B4NP2As in P3m1 / optB88-vdW / atomic volume 11.0 Å³ per atom